{"formula": "the reaction cyclo[CCCH2CH2CCCH2CH]* → cyclo[CCCH2CH2CCCHCH]* + H* on Ru(0001)", "xc": "rev-vdW-DF2", "remark": "this method missed its lab check", "intrinsic activation energy of the surface step, from the adsorbed reactant [eV]": 0.69}
{"formula": "aluminum-doped tetragonal Hf0.5Zr0.5O2 (P42/nmc), 6.25% of cation sites, with O vacancies on 1.56% (compensating) plus 3.12% (uncompensated) of O sites", "case": "fully relaxed, single Hf15Zr15Al2O61 SQS", "xc": "r2SCAN+rVV10", "average Bader charge per Al atom [e]": 2.58, "average Bader charge per Hf atom [e]": 2.73, "average Bader charge per Zr atom [e]": 2.54, "average Bader charge per O atom [e]": -1.38}
{"formula": "amorphous In-Ga oxide (In:Ga = 1:1)", "case": "O atom (neighbours Ga at 1.89 Å (which has 5 O), Ga at 1.92 Å (4 O), In at 2.26 Å (6 O), In at 2.26 Å (5 O)), defect-free, quenched sample 4, 1 eV broadening, energy scale calibrated to ZnO's measured peak", "xc": "r2SCAN with a full core hole", "remark": "not checked against measurements; a learned potential made the glass", "O K-edge XANES peak height (absolute cross section, peak 1 of 3) [Mb]": 0.80, "O K-edge absorption cross section at the 2nd of 3 peaks [Mb]": 1.01, "maximum cross-section of the 3rd of 3 peaks in the O K-edge absorption spectrum [Mb]": 0.93}
{"formula": "wurtzite GaN with Mg on 12.5% of the cation sites and Ti on 12.5% of the cation sites", "case": "stress-free, one quasi-random Ga36Mg6Ti6N48 cell, lowest unconstrained path found for polarization reversal in 48 formula units", "xc": "DFT-r2SCAN", "remark": "not checked against measurements", "polarisation switching barrier [meV per formula unit]": 81.7}
{"formula": "Co(0001) (clean surface)", "case": "butanal adsorbed, cell footprint 0.84 nm²", "xc": "r2SCAN+rVV10", "adsorption energy of the intact molecule, negative when bound [eV]": -1.34}
{"formula": "gas-phase dissociation SnCl2(NEtMe) → SnCl(NEtMe) + Cl", "xc": "PBE0-D3(BJ)//ωB97X-D3(BJ)", "remark": "not checked against measurements", "D_0 [eV]": 2.32}
{"formula": "amorphous SiO2 with 1.4 free OH groups per nm²", "case": "one impact of a neutral 25 eV Ar atom, normal incidence, impact parameters 0.34 Å to O (0.6 Å deep) and 1.46 Å to Si (1.2 Å deep), slab at 0 K, depth measured from the topmost host atom, positive inward", "xc": "r2SCAN molecular dynamics", "remark": "one trajectory, not a mean; a learned potential made the glass", "nearest-neighbor distance of the projectile at t = 1.2 fs [Å]": 3.33, "nearest-neighbor distance of the projectile at t = 7.1 fs [Å]": 2.69, "nearest-neighbor distance of the projectile at t = 13.1 fs [Å]": 2.07, "nearest-neighbor distance of the projectile at t = 19.8 fs [Å]": 1.66, "nearest-neighbor distance of the projectile at t = 21.3 fs [Å]": 1.67, "nearest-neighbor distance of the projectile at t = 32 fs [Å]": 2.05}
{"formula": "gas-phase dissociation c-C5F8⁺ → C5F7 (SMILES F[C]1C(F)=C(F)C(F)(F)C1(F)F) + F⁺", "case": "parent molecule: octafluorocyclopentene", "xc": "ωB97M-V//ωB97X-D3(BJ)", "remark": "not checked against measurements", "fragmentation energy at 0 K [eV]": 11.04}
{"formula": "aqueous cleavage of the Zn-O bond of Zn(OH)(H2O)2-OZn(OH)(H2O)2 (a cluster model of an oxide of In, Ga, Zn or Sn, such as IGZO or ITO) by HF2⁻ with NH4⁺", "case": "3 extra explicit H2O, [preassociated etchant] = 1 M, via initial coordination of the entering group to the metal", "xc": "B3LYP-D4/C-PCM", "remark": "this method missed its lab check; the metal has fewer neighbors than in many solids, so may react far more easily than its film; the metal may hold too few waters; ωB97M-V's barriers on metals are below measured ones; forms with a further bridge, which can be much lower, were left out", "rise in G at 25 °C evaluated between the same two points as the ωB97M-V barrier [kJ mol⁻¹]": 44.2}
{"formula": "near-interfacial (V_O + 2 F) defect in the a-Al2O3/bixbyite In2O3(001) heterostructure", "case": "0.1 Å deep in a-Al2O3, measured from interface 1", "xc": "DFT-HSE06", "remark": "one site in one model; a nearby site is lower; a lower state of another sort isn't counted; a lower structure may be missing; not checked against measurements", "binding energy (positive if bound) relative to 2 free F atoms (Fermi level at the VBM of bixbyite In2O3) [eV]": 4.01, "binding energy (positive if bound) relative to 2 free F atoms (Fermi level at mid-gap of bixbyite In2O3) [eV]": 6.61, "binding energy (positive if bound) relative to 2 free F atoms (Fermi level at the CBM of bixbyite In2O3) [eV]": 9.21}
{"formula": "monoclinic HfO2", "case": "Ba_Hf-H_i complex, charge -3, C1 symmetry, local vibrational mode: the highest of 3", "xc": "RPBE at r2SCAN's lattice", "remark": "may depend on the cell's size and k-points", "harm. freq. [cm-1]": 1323}
{"formula": "amorphous Ga2O3", "case": "O atom (bonded to 3 Ga; 3.06 Å from the defect) at interstitial H (charge -1; as a hydroxyl; nearest metals Ga at 2.4 Å, Ga at 2.4 Å, Ga at 2.8 Å, Ga at 3.2 Å and Ga at 3.4 Å)", "xc": "DFT-r2SCAN", "remark": "not checked against measurements; a learned potential made the glass; metals trap two of the electrons, and in HSE06 such forms are almost never as stable as charge +1; includes a lasting rearrangement of the glass; without the cell's charged background, about 0.2 eV higher per unit of positive charge; with the core hole its sign may differ", "initial-state ΔBE(O 1s) vs. the O mean in the defect-free film [eV]": -0.48, "O 1s BE shift (initial state only, same atom, defective minus pristine) [eV]": -0.29}
{"formula": "intermediate in the gas-phase formation of HfF3I and AlFI2 from HfF4 and AlI3 via ligand exchange", "case": "spin singlet, new bonds made and old ones not yet broken, off-path", "xc": "ωB97M-V//ωB97X-D3(BJ)", "remark": "not checked against measurements", "298 K enthalpy referenced to the isolated reactants [kJ mol⁻¹]": -118.1}
{"formula": "a 6-atom W cluster on bare GaN(10-10)", "case": "unreacted with the surface", "xc": "rev-vdW-DF2", "remark": "the same calculation in r2SCAN+rVV10 missed its lab check; a larger cell may hold a lower, longer shape; the flat form isn't level", "energy of the heaped or upright form less the flat-lying form [eV]": -0.02}
{"formula": "InGaZnO4 in a low-density amorphous state at 5.24 g/cm³", "case": "O atom (bonded to 2 Ga and 1 Zn; 3.71 Å from the defect) at interstitial H (charge -1; as a hydroxyl; nearest metals Ga at 2.5 Å, In at 2.8 Å, Zn at 3.1 Å, Ga at 3.2 Å and Zn at 5.4 Å)", "xc": "DFT-r2SCAN", "remark": "such values missed their lab check; a learned potential made the glass; it may ionize in a larger cell; metals trap two of the electrons, and in HSE06 such forms are almost never as stable as charge +1; includes a lasting rearrangement of the glass", "¹⁷O QCC (C_Q) [MHz]": 5.07, "η (EFG)": 0.41}
{"formula": "Si(GeH3)(OH)2-H + HF (Si-H cleavage in water, SiGe cluster model)", "case": "3 additional explicit water molecules, 1 M etchant, associative mechanism", "xc": "ωB97M-V/SMD//B3LYP-D4", "remark": "this method missed its lab check", "free energy of activation ΔG_act (25 °C, max. rise from reactants or any prior minimum) [kJ mol⁻¹]": 68.7, "lg(k/s⁻¹) per bond from Eyring theory at 25 °C and c(etchant) = 1 mol/L": 0.8, "log10 of the dilute-limit bimolecular TST rate constant per bond in M⁻¹ s⁻¹ at 25 °C": 0.8}
{"formula": "CH2CN adsorbed on the Al/Co-terminated CoAl(110) surface", "xc": "rev-vdW-DF2", "remark": "this method missed its lab check", "ΔEf (vs. CH4(g), NH3(g), H2(g)) [eV]": 2.37}
{"formula": "gas-phase dissociative ionization e⁻ + ZrCpH → ZrH⁺ + Cp + 2 e⁻", "xc": "B2GP-PLYP-D3(BJ)//ωB97X-D3(BJ)", "remark": "not checked against measurements", "thermochemical threshold Eth(0 K) [eV]": 11.46}
{"formula": "HF(ads) → F(ads) + H(ads) on Ir(211) with 14.6 F atoms per nm² preadsorbed", "case": "1.09 nm² of surface per periodic cell", "xc": "harmonic transition-state theory on rev-vdW-DF2", "remark": "this method missed its lab check on clean surfaces' barriers; the layer rearranges into a higher form than its reference, and a lower one may exist; the layer has a lower arrangement that the search missed; only an estimate, as no saddle converged", "common logarithm of the rate constant of the back reaction in s⁻¹ per site, at 300 °C and unit coverages": 8.9}
{"formula": "free pair of neutral potassium and niobium atoms", "case": "lowest potential curve found, separated-atom asymptote set to zero", "xc": "scalar-relativistic MP2", "remark": "not checked against measurements; less sure, as one determinant describes the pair poorly", "interatomic potential at 2 Å [eV]": 2.552, "interatomic potential at 2.2 Å [eV]": 1.166, "interatomic potential at 2.4 Å [eV]": 0.376, "interatomic potential at 2.6 Å [eV]": -0.026}
{"formula": "beta-Si3N4 (0001) with 6.0 OH and 6.0 NH groups per nm²", "case": "reaction O-H* + HfCl4 → O-HfCl3* + HCl at a full inhibitor layer of bis(dimethylamino)dimethylsilane (bound by SiMe2(NMe2)2 + H* → SiC4H12N* + C2H7N; 2.0 per nm²), less one molecule per cell,, 1.50 nm² slab cell, gas phase at 10 Pa", "xc": "transition-state theory on rev-vdW-DF2//r2SCAN+rVV10", "remark": "not checked against measurements; from a constrained structure, not a true saddle; the slab has a lower form; with estimated vibrations", "Arrhenius activation energy of the reaction from the adsorbed state at 250 °C [eV]": 1.42, "log k (base 10, k in s⁻¹) for the surface reaction from the adsorbed state at 250 °C": -0.6, "log10 of the reactive uptake coefficient at 250 °C": -4.9}
{"formula": "hydrogen transfer from adsorbed Ta(NH3)F3 to the N-terminated ε-TaN(10-11) surface to form adsorbed Ta(NH2)F3", "xc": "rev-vdW-DF2", "remark": "this method puts whole depositions too far uphill", "ΔE_rxn (species adsorbed separately) [eV]": -1.55}
{"formula": "4H-SiC", "case": "W_i, 4H polytype, charge +1, spin 1/2, about C3v symmetry, nucleus: Si with 4 C at 1.86 to 1.89 Å, 4.93 Å from the atom with the most spin, mean of 3 alike", "xc": "DD-PBE0 on HSE06 geometries", "remark": "the isotropic part lacks core polarization", "²⁹Si Fermi contact term [MHz]": -6.51, "²⁹Si dipolar hyperfine coupling T (A∥ = a_iso + 2T) [MHz]": -0.38}
{"formula": "amorphous In-Ga-Zn oxide (In:Ga:Zn = 3:1:2)", "case": "O atom (bonded to 4 In at 2.16 to 2.21 Å), defect-free, quenched sample 2", "xc": "r2SCAN with semicore states", "remark": "such values missed their lab check; a learned potential made the glass", "¹⁷O QCC (C_Q) [MHz]": 2.22}
{"formula": "polar orthorhombic ZrO2 (space group Pca2₁)", "case": "(111) thin film under +3% biaxial strain", "xc": "HSE06 on r2SCAN+rVV10 geometries", "remark": "not checked against measurements", "theoretical band-gap energy [eV]": 5.5}
{"formula": "α-Al2O3", "case": "Mn_i, growth conditions chosen to minimise the dopant's formation energy, Mn chemical potential 0 eV referenced to the element", "xc": "r2SCAN with HSE06 band edges", "remark": "a lower state may be missing; an unsure finite-size correction; not checked against measurements", "formation energy (charge +4, Fermi level at VBM) [eV]": -7.17, "formation energy (charge +3, Fermi level at VBM) [eV]": -5.90}
{"formula": "amorphous In-Ga-Zn oxide (In:Ga:Zn = 3:1:1)", "case": "O atom (bonded to 4 In; 2.57 Å from the defect) at an O vacancy (charge 0; the missing O was bonded to 4 In; nearest metals In at 1.9 Å, In at 2.0 Å, In at 2.6 Å, In at 2.6 Å and In at 3.6 Å)", "xc": "HSE06 on r2SCAN geometries", "remark": "such values missed their lab check; a learned potential made the glass", "¹⁷O QCC (C_Q) [MHz]": -1.59}
{"formula": "tetragonal (P42/nmc) HfO2 with Si on 6.25% of the cation sites and uncompensated vacancies on 3.12% of the O sites", "case": "stress-free, one quasi-random Hf30Si2O62 cell", "xc": "r2SCAN+rVV10", "volume per cation [Å3]": 32.66}
{"formula": "Be-substituted rocksalt MgO (2 Be_Mg per 16-f.u. cell)", "case": "one quasi-random cell, (001) film clamped to the lattice of NbN, space group P1, pseudocubic axes a ≤ b", "xc": "r2SCAN+rVV10", "remark": "this method missed its lab check; r2SCAN+rVV10 missed a lab check of how strain shifts anatase's soft mode", "soft TO mode frequency for E ∥ a [cm-1]": 169, "b-axis soft-mode frequency [cm-1]": 137, "soft TO mode frequency for E ∥ c [cm-1]": 526, "soft-mode share of the a-axis lattice permittivity": 0.14, "soft-mode fraction of the ionic dielectric constant along b": 0.24, "ratio of the soft-mode dielectric strength to the ionic permittivity along c": 0.14}
{"formula": "unpassivated, adsorbate-free Si(001) surface, 2×1", "case": "reaction C2H4(g) → C2H4* (addition to dangling bonds; one C atom bonds to each site) at neighbouring atoms of two dimers in one row (bare Si and bare Si), cell cross-section 2.36 nm² parallel to the surface", "xc": "r2SCAN+rVV10", "ΔZPE‡ (transition state minus adsorbed state) [eV]": -0.02, "zero-point energy correction to the transition-state energy relative to the separated reactants [eV]": 0.05, "zero-point energy correction to the adsorption energy before reaction [eV]": 0.07}
{"formula": "P-decorated Σ3(112)/[1-10] STGB in fcc-Cu", "case": "number of solute atoms per unit GB area = 1.6 nm⁻²", "xc": "RPBE", "remark": "the same calculation in r2SCAN missed its lab check", "solute segregation energy from its most stable site in bulk Cu to the most favourable segregation site (negative for exothermic segregation) [eV]": -0.30}
{"formula": "B2 ScZn", "case": "structure optimized with r2SCAN", "xc": "DFT-r2SCAN", "Fermi velocity averaged over the Fermi surface [×10⁵ m/s]": 4.90}